Simulation summary

Calculations on a complex of a Sn vacancy and H in an interstitial position in rutile SnO2 (P42/mnm) (ground-state structure at each charge state q) with HSE06 (remark: the supercell may bias an open shell's anisotropy; not checked against measurements) yield a change in formation energy at a hydrostatic volume change of -1.5% (charge -2, Fermi level at the valence band top) of 126 meV, a change in formation energy at a hydrostatic volume change of +1.5% (charge -2, Fermi level at the valence band top) of -152 meV, a change in formation energy at -2% biaxial strain in the (001) plane (charge -2, Fermi level at the valence band top) of 289 meV, a change in formation energy at +2% biaxial strain in the (001) plane (charge -2, Fermi level at the valence band top) of -408 meV, a change in formation energy at -1% strain under uniaxial stress along [100] in the most favourable orientation (charge -2, Fermi level at the valence band top) of 28 meV and a change in formation energy at +1% strain under uniaxial stress along [100] in the most favourable orientation (charge -2, Fermi level at the valence band top) of -46 meV.

Calculations on the reaction 1/2 Br2(g) → Br(surface) on initially bare Cu(111), after adsorbing 13.7 Br per nm² (0.66 nm² cell) with RPBE//r2SCAN+rVV10 (remark: r2SCAN+rVV10 missed its lab check; a rebuilt layer, which a real surface needn't reach) yield a mean reaction energy (from zero up to this coverage) of -0.81 eV and a mean reaction energy (from 9.1 per nm² up to this coverage) of -0.82 eV.

With rev-vdW-DF2, we obtain for ring fragment cyclo[C(C(CH2)2)CCHC(CH3)CHCH] adsorbed on the Ru(10-15) facet a net Bader charge on the adsorbate of -1.07 e, a work function change on adsorption (one adsorbate per 1.69 nm²) of -0.64 eV and a highest harmonic wavenumber of the adsorbate of 3074 cm-1.

Calculations on S on O's site in alpha-quartz SiO2 (P3221) (charge 0, atom: Si with 3 O at 1.61 to 1.62 Å and 1 S at 2.08 Å, 2.1 Å from the defect) with r2SCAN ΔSCF (remark: such values missed their lab check; the frozen core may make Si's shifts 10 to 20% too large) yield a core-level Si 2p binding-energy shift (relative to the perfect crystal) of -0.35 eV, an initial-state part of the Si 2p shift (relative to the perfect crystal) of 0.07 eV and a final-state (screening) part of the Si 2p shift (relative to the perfect crystal) of -0.42 eV.

Calculations on the displacement of 2 H2O from aqueous [La(H2O)9]³⁺ by one C6H4O2²⁻ ion to form [La(C6H4O2)(H2O)7]⁺ (ligand, in any protonation state: catecholate) with PBE0-D3(BJ)/SMD//B3LYP-D4 with no outer waters (remark: the same calculation in ωB97M-V/SMD missed its lab check; the method's mean absolute error on like measurements is 8.8 log units) yield a log10 of the binding constant at 25 °C of 20.8.

Calculations on the reaction Ta(Cp)* + H* → Ta* + CpH* on Si-terminated TaSi2(10-12) with optB88-vdW//rev-vdW-DF2 (remark: this method puts whole depositions too far uphill) yield a reaction energy (each species adsorbed separately) of 2.37 eV.

With rev-vdW-DF2, we obtain for atomic Ni overlayer on NiSi(111) with both Ni and Si exposed (simulation cell of 1.16 nm² in the surface plane) (remark: not checked against measurements; the surface itself rearranges; lies above a mixture of thinner and denser layers in rev-vdW-DF2; may be far too high, as forms that rebuild the surface were set aside) a mean formation energy per adsorbate (13.0 per nm², against Ni(s)) of -0.06 eV.

Calculations on Sb substituting for Ga in β-Ga2O3 (q = +2 defect on the Ga(oct) site, excl. free-carrier scattering, directional avg.) with r2SCAN + T-matrix and Boltzmann transport (remark: this method missed its lab check on dopants that give free carriers; the defect's scattering is probably a little low) yield a threshold defect concentration (lowering the lattice thermal conductivity at 300 K by 10%) of 1.1e+20 cm⁻³.

Calculations on the reaction CoCp(CO)2 → Co(C5H5)(CO)* + CO (CoCp(CO)2 = dicarbonyl(cyclopentadienyl)cobalt) on Cu native-oxide surrogate, Cu2O(100) with 5.6 bridging OH per square nanometer (lateral cell area: 1.43 nm²) with optB88-vdW//r2SCAN+rVV10 (remark: not checked against measurements; a structure isn't fully relaxed) yield a reaction energy (from the separated reactants to the adsorbed products) of 0.37 eV, a reaction energy (from the separated reactants to the separated products) of 0.94 eV and a desorption energy of the gaseous product of 0.57 eV.

With r2SCAN+rVV10, we obtain for dual cation-doped m-HfO2 (P21/c) with Y on 12.5% and Ce on 6.25% of cation sites and charge-compensating vacancies on 3.12% of O sites (stress-free, Hf26Y4Ce2O62 SQS supercell, one configuration) (remark: not checked against measurements; the polar phase is strongly distorted) an energy relative to the polar Pca21 phase of 8.8 meV per formula unit.

Calculations on an In atom (bonded to 6 O at 2.13 to 2.28 Å) in amorphous indium-zinc oxide (1:1 In:Zn) (melt-quench model no. 4, without defects) with r2SCAN (remark: such values missed their lab check, which had only other elements; a learned potential made the glass; the sign means little, as η is near 1) yield a quadrupole coupling C_Q of ¹¹⁵In of -90 MHz and a field-gradient asymmetry η of 0.99.

Calculations on the 180° domain wall on the (21-30) plane in wurtzite ZnO (IDB*, kink density 1 per 2.5 cells, wall displacement via kink migration) with HSE06 on r2SCAN+rVV10 geometries (remark: not checked against measurements; small changes of the gap are unreliable) yield a computed band gap (of a single domain, on the supercell's k-mesh) of 2.52 eV, a computed band gap (with the walls, on the supercell's k-mesh) of 2.53 eV, a valence band edge relative to a single domain's of 0.02 eV and a conduction band edge relative to a single domain's of 0.03 eV.

Calculations on a-InGaZnO4:O_i (site geometry at q = 0: peroxide, O(1)–Zn 1.94 Å, O(1)–In 2.19 Å, O(2)–In 2.16, 2.20, 2.30 Å) with HSE06 (remark: a learned potential made the glass; not checked against measurements, and a related check on crystals missed; the RPA puts such levels lower in energy; one site in one model) yield a transition level below conduction band (0/-2) of 0.72 eV.

With transition-state theory on r2SCAN+rVV10, we obtain for the reaction P=O + NH3 → P(NH2)-OH of one molecule with one P=O bond in phosphorus-doped oxide (PSG) with 1 P per 8 Si (Si32P4O74 cell) (at one 1.45 Å bond picked for a low transition state and for a low product, with the attacked P bonded to 4 O, and the double bond's O to 1 P) (remark: not checked against measurements; the glass is a bond-switching model; other bonds change too; may be several orders of magnitude too high; includes the molecule's move from another atom, where it may react more easily; no tunnelling or back reaction) a log10 of the rate constant in s⁻¹ (once the molecule is beside the bond, 25 °C) of -18.0.

With r2SCAN ΔSCF on r2SCAN+rVV10 geometries, we obtain for a C atom (in CF2; bonded to 2 F, and to Ta of the surface) of reacted CF4 (split into CF2 (on Ta) and 2 × F (on Ta)) on bare cubic TaN(100), distorted (coverage 0.65 per nm²) (remark: its lab check passed, but had no case like this; the thin slab distorts; the surface is metastable, as it has a lower form; the slab is probably too thin, so it may be 0.4 eV off; other products may be lower) a core-level C 1s binding energy (from the Fermi level, calibrated to one measured line) of 286.04 eV.

With RPBE//rev-vdW-DF2, we obtain for the reaction SiH4* + Br* → SiH3* + HBr* on Si-terminated C49-TiSi2(021) (axes a < c < b) (remark: DFT didn't follow the whole path) an activation barrier from the separately adsorbed reactants of 0.81 eV.

With r2SCAN, we obtain for HfO2 (polar orthorhombic Pca2₁) doped with Sr on 9.38% of the cation sublattice and charge-balanced by vacancies on 4.69% of O sites (stress-free, Hf29Sr3O61 SQS supercell, one configuration) (remark: not checked against measurements; the polar phase is strongly distorted) a computed band gap (counting any defect levels) of 4.47 eV.

With non-spin-polarized r2SCAN+rVV10//rev-vdW-DF2 in VASP, we obtain for the reaction CH3NCH* → CH3N* + CH* on tetragonal MoSi2(110) (remark: the same calculation in rev-vdW-DF2 missed its lab check; these minima needn't be the lowest) a forward barrier from the local minimum just before the transition state of 1.291 eV and a reverse barrier from the local minimum just after the transition state of 2.116 eV.

With r2SCAN with semicore states, we obtain for an O atom (bonded to 2 Ga and 1 Zn at 1.82 to 1.95 Å) in amorphous gallium-zinc oxide (1:2 Ga:Zn) (melt-quench model no. 2, without defects) (remark: such values missed their lab check; a learned potential made the glass) a quadrupole coupling C_Q of ¹⁷O of 5.02 MHz.

With HSE06, we obtain for Fe in an interstitial position in 4H-SiC (4H polytype, charge 0, spin 1, about C3v symmetry, nucleus: C with 4 Si at 1.88 to 1.89 Å, 4.63 Å from the atom with the most spin, mean of 3 alike) an isotropic ¹³C hyperfine coupling a of 3.88 MHz, an axial ¹³C hyperfine coupling b (A∥ = a + 2b) of 0.73 MHz, a net spin on the atom (in its Voronoi cell) of 0.012 electrons, a net s spin on the atom (in its PAW sphere) of 0.001 electrons and a net p spin on the atom (in its PAW sphere) of 0.006 electrons.

With r2SCAN+rVV10, we obtain for the reaction O-H* + Ru(acac)3 → O-Ru(acac)2* + Hacac (Ru(acac)3 = tris(acetylacetonato)ruthenium) on a-TiO2 with a surface OH coverage of 4.1 per nm² (lateral cell area: 1.46 nm²) (remark: one patch of a glass that a learned potential made; the saddle covers only part of the step) a zero-point correction to the transition-state energy (relative to the separated reactants) of 0.02 eV.

With DD-r2SCAN, we obtain for vanadium substituting for Hf in m-HfO2 (N↑ − N↓ equivalent to 1 μB at q = 0 and 2 μB at q = -1) (remark: such values missed their lab check) a relaxation energy (charge 0, from the geometry of charge -1) of 1.09 eV, a Huang Rhys factor (charge 0, from the geometry of charge -1) of 23, an effective phonon energy (charge 0, along the 0/-1 configuration coordinate) of 42 meV, a relaxation energy (charge -1, from the geometry of charge 0) of 1.25 eV, a Huang Rhys factor (charge -1, from the geometry of charge 0) of 27 and an effective phonon energy (charge -1, along the 0/-1 configuration coordinate) of 41 meV.

With HSE06, we obtain for Fe substituting for Al in α-Al2O3 (R-3c) (charge +1, spin 1, about C1 symmetry, nucleus: O with 3 Al at 1.88 to 2.02 Å and 1 Fe at 1.90 Å, 1.9 Å from the atom with the most spin) a principal ¹⁷O hyperfine value (smallest in size) of -2.20 MHz, a principal ¹⁷O hyperfine value (middle in size) of 6.78 MHz, a principal ¹⁷O hyperfine value (largest in size) of -7.69 MHz and a core-polarization part of the isotropic ¹⁷O hyperfine coupling of -1.38 MHz.

With ωB97X-D3(BJ), we obtain for gaseous Si(CH2SiMe3)Cl3⁻ (doublet, anion of: trichloro(trimethylsilylmethyl)silane) a lowest Hirshfeld spin population on one Cl atom of 0.06 and a highest Hirshfeld spin population on one Cl atom of 0.17.